DFT results

According to HSE06, Mg3LaSb3 [R-3] has a calculated band gap Eg of 1.13 eV.
According to HSE06, NaAuF2 [P6222] has a calculated band gap Eg of 2.49 eV.
At the HSE06 level, Lu2CCl2 [R-3m] shows a calculated band gap Eg of 1.70 eV.
At the HSE06 level, ZrGa2MgN4 [P-3m1] shows a calculated band gap Eg of 2.33 eV.
According to r²SCAN, Pt2BaO4 [I4_1/a] has a calculated band gap Eg of 0.00 eV.
At the HSE06 level, open-framework Si (Si24) [Cmcm] shows a calculated band gap Eg of 1.03 eV. When it is measured, the band gap is 1.3 eV (Si24, orthorhombic, direct, approximate value).
According to PBE, Heusler GaTiRu2 has a calculated band gap Eg of 0.00 eV.
According to PBE, TlLa3N [Pm-3m] has a calculated band gap Eg of 0.00 eV.
At the HSE06 level, KTh2SbSe3 [Cc] shows a calculated band gap Eg of 1.08 eV.
At the HSE06 level, ScTl3F6 [Imm2] shows a calculated band gap Eg of 3.91 eV.
At the HSE06 level, ZnK3H5 [I4/mcm] shows a calculated band gap Eg of 4.81 eV.
At the r²SCAN level, TaTe2Br6 [C2/m] shows a calculated band gap Eg of 1.02 eV.
At the r²SCAN level, GaAgCa2 [Fm-3m] shows a calculated band gap Eg of 0.00 eV.
According to r2SCAN+rVV10, BaAg4S3 [P4/mmm] has a calculated band gap Eg of 0.39 eV.
At the HSE06 level, Na3AgCdOF4 [P4mm] shows a calculated band gap Eg of 0.55 eV.
According to PBE, AuAg2Ba3Sb3 [Cmcm] has a calculated band gap Eg of 0.00 eV.
According to HSE06, BaNaPO4 [P-3m1] has a calculated band gap Eg of 6.45 eV.
At the HSE06 level, Rb6(O2)Br4 [R-3c] shows a calculated band gap Eg of 2.31 eV.
According to r²SCAN, Ir3Ge7 [Im-3m] (no spin) has a calculated band gap Eg of 0.00 eV. As measured, Ir3Ge7 (Im-3m) has a band gap of 0 eV (a metal, no gap).
According to r²SCAN, orthorhombic CoLa2O4 [Cmce] has a calculated band gap Eg of 1.28 eV.
At the r2SCAN+U level, UCrO6 [Ama2] shows a calculated band gap Eg of 2.29 eV.
At the HSE06 level, CdY2O2Br4 [P2_1/m] shows a calculated band gap Eg of 4.23 eV.
At the r²SCAN level, Ag3RbSe2 [P-3m1] shows a calculated band gap Eg of 2.01 eV.
According to G0W0 with spin-orbit coupling, SrZnCl4 [I41/a] has a calculated band gap Eg of 7.49 eV.